Calculated properties

According to optB88-vdW//rev-vdW-DF2, the reaction Ti(CH3)2Cp2* → Ti(CH2)(CH3)Cp2* + H* on Si-terminated C54-TiSi2(111) precovered with 13.2 H per nm² (surface cell area 1.82 nm²) (remark: the same calculation in rev-vdW-DF2 missed its lab check on clean surfaces' barriers; the surface itself rearranges; the layer rearranges into a lower form than its reference; the layer has a lower arrangement that the search missed; the barrier may be too high, as the path starts above the reactants' lowest state; counts from the reactant's rearranged layer; the top may be too high, as its layer is in a higher form than the reactant's; the search may have missed a lower arrangement of the layer; may include a further rebuilding of the surface; only an estimate, as no saddle converged) has an energy barrier for the surface reaction from the adsorbed initial state of 2.20 eV.
At the RPBE level, Zr solute at the Σ9(114)[1-10] STGB in fcc Cu (1 solute atom per 1.08 nm²) (remark: only its sign in r2SCAN was checked against measurements) shows an effect of solute on work of separation, per solute atom, Rice-Wang (positive = cohesion-enhancing, negative = embrittling), ground-state solute site on either fracture surface of 0.40 eV.
At the HSE06 on r2SCAN+rVV10 geometries level, a free-standing (101) slab of polar orthorhombic (Pca21) HfO2 with 8 cation layers (polar axis along c, 1 HF adsorbed on each surface per 36 Å² cell) (remark: not checked against measurements; it may have no barrier to the lower form; sensitive to the arrangement of H; only metastable) shows an E_vac(P+ face) − E_vac(P− face) of -2.77 eV.
At the CCSD(T)//ωB97X-D3(BJ) level, the gas-phase reaction MoCl5 + SiH3OH → Mo(OSiH3)Cl4 + HCl (second reactant: a molecular model of a lone silanol, in its smallest model; surface modeled: silica) (remark: not checked against measurements; its basis overbinds saddles with such heavy atoms, so the barrier is probably too low) shows an enthalpy of activation at 298 K (doublet pathway, from separated reactants) of 7.8 kJ mol⁻¹.
According to r2SCAN ΔSCF on HSE06 geometries, a Si atom (bonded to 3 O at 1.62 to 1.65 Å and 1 Si at 2.41 Å; 1.3 Å from the defect's centre; 3.6 Å into the amorphous SiO2 from the interface) at an O vacancy (charge 0; 4.3 Å into the amorphous SiO2 from the interface) in a stack of SiO2/GaN(1-100) stack (remark: atoms' shifts narrowly missed their lab check; one small model of the interface; the frozen core made Si's shifts 12% too large in test molecules) has a Si 2p CLS vs. mean BE inside defect-free a-SiO2 of -0.84 eV.
According to DFT-PBEsol, Co (P63/mmc) (pure shear stress on the (0001) plane in the [2-1-10] direction) (remark: past the first instability in PBEsol) has a strain normal to the shear plane at 12.2% shear strain of 0.9 %, a strain normal to the shear plane at 14% shear strain of 1.1 %, a strain normal to the shear plane at 14.9% shear strain of 1.2 %, a strain normal to the shear plane at 16.2% shear strain of 1.4 % and a strain normal to the shear plane at 17.5% shear strain of 1.5 %.
According to unimolecular rate theory on CCSD(T)//PBE0-D3(BJ), gaseous RhF3 (10 Pa diluted in 100 Pa N2) (remark: the same calculation in ωB97M-V missed its lab check on main-group rates; the program warned about an electronic state) has a lg(k_upper / s⁻¹) at 100 °C, one-step unimolecular decomposition, sum over channels of -20.2, a lg(k_upper / s⁻¹) at 200 °C, one-step unimolecular decomposition, sum over channels of -13.5, a lg(k_upper / s⁻¹) at 300 °C, one-step unimolecular decomposition, sum over channels of -9.2, a lg(k_upper / s⁻¹) at 400 °C, one-step unimolecular decomposition, sum over channels of -6.3 and a temperature giving an upper bound of 0.01 s⁻¹ on the total first-order rate constant for one-step unimolecular decomposition of 635 °C.
At the r2SCAN ΔSCF level, a Ga atom (with a share of the trapped electrons; neighbours O at 1.87, 1.93 and 2.10 Å; H at 1.82 Å; nearest metal In at 2.77 Å; 1.59 Å from the defect) at an O vacancy holding one H (charge -1; as H on metal; the missing O was bonded to 2 In and 1 Ga; nearest metals Ga at 1.6 Å, In at 1.7 Å, In at 2.4 Å, Zn at 3.3 Å and Zn at 3.7 Å) in a-In–Ga–Zn–O with cation ratio In:Ga:Zn = 5:1:6 (remark: not checked against measurements; a learned potential made the glass; it may ionize in a larger cell; metals trap two of the electrons, and in HSE06 such forms are almost never as stable as charge +1; without the cell's charged background, about 0.2 eV higher per unit of positive charge) shows a gallium 2p core-level binding energy minus its mean value in the film without defects of -0.48 eV.
According to ωB97M-V/SMD//B3LYP-D4, the second transition state in the aqueous cleavage of the Si-O bond of Si(C(CH3)3)(OH)2-OSiH3 (a cluster model of a low-k film or a silane's monolayer) by water (helped by H3PO4) (3 further explicit waters, etchant at 1 mol/L, associative path; at this point: Si-O breaks and H transfer) (remark: a structure keeps a stray imaginary mode) has a Wiberg bond order between the central Si and the leaving O of 0.31, an IAO net charge q(Si) of the central atom of 1.74 e and an IAO charge on the leaving O of -0.83 e.
At the DFT-r2SCAN level, a Mo atom (bonded to 1 N at 2.14 Å, 8 Mo at 2.58 to 3.19 Å and 1 Si at 2.58 Å; bonded to the added N; in the electrode's outer plane) at N on O's site (1.5 Å outside the electrode's outer plane) in a stack of amorphous SiO2 between Mo(110) electrodes with 1.8 more O per nm² (remark: one small model of the interface; the stack has a lower, rebuilt form) shows a Mo Bader charge (ground state) of 0.36 e.
According to r2SCAN molecular dynamics, one impact of a neutral 25 eV Kr atom on bare TiN(100) surface (incident along the normal, aimed at a point 0.1 Å from the highest Ti atom, on a line that passes 0.10 Å from Ti 0.2 Å below the top and 0.10 Å from N 2.2 Å below the top, slab at 0 K) (remark: one trajectory, not a mean) has a final Ek(remaining atoms) at t = 399 fs of 3.95 eV, a ΔE_pot at end of run (399 fs) of 4.43 eV and an energy lost to the surrounding solid (modeled as damping) by the end of the simulation at 399 fs of 10.63 eV.
At the harmonic transition-state theory on optB88-vdW//rev-vdW-DF2 level, surface decomposition of Al(C2H5)F* to Al(C2H5)* + F* on the Al termination of NiAl(100) (remark: the same calculation in rev-vdW-DF2 missed its lab check on barriers) shows a log10 kf(200 °C) in s⁻¹ of 9.1, a log10 kf(300 °C) in s⁻¹ of 9.8, a log10 kf(400 °C) in s⁻¹ of 10.2 and a log10(k_rev/s⁻¹) at 300 °C, per site at unit coverages of 6.0.
According to harmonic transition-state theory on optB88-vdW//rev-vdW-DF2, the surface reaction Ta(CH3O)4(NH3)(a) → Ta(CH3O)4(NH2)(a) + H(a) on the N termination of ε-TaN(10-11) (remark: the same calculation in rev-vdW-DF2 missed its lab check on barriers) has a log10 kf(200 °C) in s⁻¹ of 4.1, a log10 kf(300 °C) in s⁻¹ of 5.7 and a log10 kf(400 °C) in s⁻¹ of 6.8.
At the r2SCAN molecular dynamics level, the recoil ejection of GeBr from the surface of initially bare Ge(100), with buckled dimers (p(2×2)), then modified (added Br: 1.6 per nm²) (kick along the outward normal to the group GeBr as a whole, which has 3 Ge-Ge bonds to the surface and whose Ge lies 2.18 Å below the highest atom, 1.28 nm² cell at 0 K, one trajectory after a recoil of 6.775 eV) shows a pull-back force on GeBr at 214.81 fs of 0.61 eV/Å and a pull-back force on GeBr at 286.25 fs of 0.27 eV/Å.
According to rev-vdW-DF2, WOCl4 on N(CH3)2-precovered (3.2 nm⁻²) Si-terminated tetragonal WSi2(112) (surface cell area 1.24 nm²) has a q_Bader(ads) of -1.62 e, a work-function difference between the surface with and without the adsorbate of 1.03 eV and a highest unscaled harmonic adsorbate frequency ω_max of 698 cm-1.
According to HSE06//r2SCAN+rVV10, the reaction NH2(surface) + HF(g) → F(surface) + NH3(g) on GaN(10-10) passivated by one NH2 on each outermost Ga and one H on each outermost N, after replacing 2.0 NH2 per nm² by F (0.99 nm² surface cell) (remark: not checked against measurements) has a cumulative average reaction energy up to this coverage, starting from zero of -1.00 eV and an average ΔE of reaction over the coverage range from 1.0 per nm² to the present coverage of -1.01 eV.
According to r2SCAN+rVV10//rev-vdW-DF2, SiH3SiH2 on Si-precovered (8.2 Si/nm²) Ru/Si-terminated CsCl-type RuSi(110) (surface cell area 0.97 nm²) (remark: the same calculation in rev-vdW-DF2 missed its lab check on clean surfaces; the surface itself rearranges; an adsorbed state may be short-lived) has a formation energy relative to SiH4(g) and H2(g) of -0.95 eV.
At the DFT-r2SCAN level, an O atom (bonded to 4 Zn; 3.16 Å from the defect) at an O vacancy holding two H (charge +2; as one H on metal and a hydroxyl; the missing O was bonded to 4 Zn; nearest metals Zn at 1.8 Å, Zn at 1.9 Å, Zn at 2.1 Å, Zn at 2.4 Å and Zn at 3.4 Å) in a-GaZnO (Ga:Zn = 1:2) (remark: such values missed their lab check; a learned potential made the glass; the sign means little, as η is near 1) shows a ¹⁷O QCC (C_Q) of 2.21 MHz and a quadrupolar asymmetry of 0.94.
At the transition-state theory on RPBE//r2SCAN+rVV10 level, the reaction MoCl5 → MoCl4* + Cl* (dissociative adsorption) on clean Ni(111) (0.83 nm² surface cell) (remark: r2SCAN+rVV10 missed its lab check on barriers) shows a log10 k_ads→TS (k in s⁻¹) at 100 °C of 11.3, a log10 k_ads→TS (k in s⁻¹) at 200 °C of 11.5, a log10 k_ads→TS (k in s⁻¹) at 300 °C of 11.7 and a log10 k_ads→TS (k in s⁻¹) at 400 °C of 11.8.
According to rev-vdW-DF2 with spin-orbit coupling, an AbC BaC-stacked antiparallel heterobilayer of MgCl2 on PtSe2 (sites labeled bottom to top, uppercase for anions and lowercase for cations, strained to the same lattice parameter) (remark: not checked against measurements) has an Ev(Γ) vs. top-surface vacuum level of -5.433 eV, a proportion of the valence-band-edge state localised in layer 1 from the bottom of 100 %, a proportion of the valence-band-edge state localised in layer 2 from the bottom of 0.00 %, a CBM energy vs. the upper vacuum level (at 0.44 of Γ→M) of -4.340 eV, a wavefunction weight on layer 1 from the bottom at the conduction band edge Ec of 99 % and a wavefunction weight on layer 2 from the bottom at the conduction band edge Ec of 1 %.
According to DFT-r2SCAN, a-C:H (36% H) containing one added Ni atom (EF = (E_VBM + E_CBM)/2) (remark: not checked against measurements; the glass is a bond-switching model) has a charge state with the lowest formation energy of 0.00 e.
At the HSE06-D3(BJ)//r2SCAN+rVV10 level, the ligand transfer F* + PCl3 → Cl* + PFCl2, which hands Cl to a top Ga atom (originally bonded to 3 F and 2 O) on fluorinated β-Ga2O3(010) with 11.6×10¹⁴ F/cm² (1.37 nm² surface cell) (remark: r2SCAN+rVV10 missed its lab check on barriers; the surface is metastable, as it has a lower form) shows an intrinsic activation energy (relative to the adsorbed reactant) of 0.62 eV, a TS energy relative to separated reactants of -0.20 eV and a reverse barrier from the adsorbed products of 0.94 eV.
At the DFT-HSE06 level, diffusion of interstitial B in hexagonal La2O3 (path: the lowest for long-range travel within one plane, charge -1) (remark: a change of spin could lower the barrier; a rival form or path lies close; the supercell may bias an open shell's anisotropy; not checked against measurements) shows a dE_m/dε for in-plane biaxial strain, (001) plane (ε > 0 in tension) of -6 meV/%, a smallest signed change in migration barrier per unit tensile strain over all orientations, uniaxial stress along [100] of -53 meV/% and an upper limit over orientations of the slope of hopping barrier versus tensile strain, uniaxial loading along [100] of 53 meV/%.
According to r2SCAN+rVV10, the reaction O-Y(C5H5)2* + H2O → O-Y(C5H5)(OH)* + CpH (co-reactant's ligand exchange; following O-H* + YCp3 → O-Y(C5H5)2* + CpH; the grafted Y is bonded to one O and one OH of the surface) on OH-terminated α-cristobalite SiO2(101) with 4.9 OH nm⁻² as single silanols (1.63 nm² supercell) has an ε_HOMO of the product slab relative to the vacuum level after removal of any volatile product of -6.21 eV, a lowest unoccupied energy level of the product slab with respect to vacuum, without any gaseous by-product of -1.97 eV and a reaction-induced change in the cell's outward surface dipole, with any gaseous byproduct removed, relative to the surface before the step of 0.01 e Å.
At the ωB97M-V//r2SCAN+rVV10 level, the reaction Sn* + 4 F* + pyridine(g) → Sn vacancy + SnF4(py)(g) (py = pyridine) at a top Sn atom (originally bonded to 5 O and 1 F) on surface-fluorinated rutile-type SnO2(110) with an areal F density of 9.3 nm⁻² (1.29 nm² surface cell) (remark: not checked against measurements; sensitive to the slab's thickness) shows an energy change of the overall reaction per etched atom of 4.62 eV.
According to r2SCAN+rVV10 on rev-vdW-DF2 geometries, an ordered monolayer of the thiol C4H10S (R-SH → RS* + ½ H2, R = butyl) on bare β-Mo2N(001) (3.69 molecules per nm², 2 per cell) (remark: this kind of calculation missed its lab check; r2SCAN+rVV10's magnetism here may be an artefact; such changes were mostly too negative) has a work function shift relative to the uncoated surface of -1.29 eV.
According to optB86b-vdW on r2SCAN geometries, Zr migration by the vacancy mechanism in Ta2AlC (P63/mmc) (starting from Zr on Al's site and a vacancy of Al, whose lowest pair has Zr moved to Ta's site) (remark: not checked against measurements; the host rearranges differently round the pair and the lone vacancy) has a solute–vacancy binding enthalpy at 0 K (positive when the pair is bound) of 0.19 eV.
According to ωB97M-V with measured sublimation enthalpies and rev-vdW-DF2's formation energy of the solid, the reaction Cu(hfac)(vtms)(g) + 7/6 [AlH(CH3)2]3(g) → CuAl2(s) + Al(hfac)(CH3)2(g) + 1/2 Al(CH3)3(g) + vtms(g) + 7/2 CH4(g) (hfac: hexafluoroacetylacetonate, vtms: vinyltrimethylsilane, SiC5H12) (remark: this method missed its lab check) has a heat of reaction at 298 K (ΔH) of -3.09 eV.
According to transition-state theory on HSE06-D3(BJ)//r2SCAN+rVV10, the reaction In(CH3)2* → InCH3* + CH3* (decomposition of an adsorbed fragment; the group's CH3 moves to a surface In atom that is three or more bonds from its site, and its In atom bonds to a surface N atom that is two bonds from its site) at two bonded surface atoms (In-H and N-In(CH3)2) on otherwise adsorbate-free InN(10-10) surface (1.61 nm² surface cell) (remark: r2SCAN+rVV10 missed its lab check on barriers; the surface rearranged as it relaxed) has a log10 of the rate coefficient in s⁻¹ for crossing the barrier from the path's starting point at 400 °C of 10.6, a log10 of the rate coefficient in s⁻¹ for crossing the barrier from the path's starting point at 550 °C of 10.9 and a log10 of the rate coefficient in s⁻¹ for crossing the barrier from the path's starting point at 700 °C of 11.1.
At the r2SCAN+rVV10 level, the reaction Si-O + CH3OH → Si-OCH3 + H-O of one molecule with one Si-O bond in amorphous SiOCN network in which 11% of the atoms are hydrogen (simulation cell Si40O40N18C10H14) (product, one typical site with d(Si–O) = 1.62 Å and ∠Si–O–Si = 130° before reaction, attacked Si bound to 2 O + 2 N, leaving O to 2 Si) (remark: the glass is a bond-switching model) shows a Bader atomic charge Q of the attacked silicon centre of 3.17 e, a Bader charge q(O) of the leaving atom of -1.46 e, a partial charge (Bader) on the molecule's O of -1.41 e and a Bader charge on the transferred H atom of 0.64 e.
According to DFT-r2SCAN, one C atom captured by the Si monovacancy in NbSi2 (P6222) (carbon with 3 Si in its first coordination shell) (remark: not checked against measurements) has a binding energy Eb between the vacancy and the C interstitial (zero-point vibrations omitted, positive if binding is favourable) of 1.86 eV and an E_bind(C_i–vacancy) incl. ZPE (attraction positive) of 1.84 eV.
At the DFT-r2SCAN level, the recoil ejection of AlF2 from the surface of reconstructed amorphous Al2O3 with OH, plus 1.8 HF per nm² (outward momentum normal to the surface imparted to the entire AlF2 moiety, attached via 2 Al–O bonds with its Al lying 1.68 Å beneath the topmost atom, 1.11 nm² simulation cell, 0 K) (remark: a learned potential made the glass) shows a mean length of its Al-O bonds to the surface before the kick of 1.79 Å, a mean internal Al-F bond length of the group before the kick of 1.67 Å, a net Bader charge on the group before the kick of 0.77 e, an atoms-in-molecules (AIM) charge on the kicked Al before the impulse of 2.49 e and a mean Bader charge ⟨q_O⟩ of its bonding partners before the recoil of -1.67 e.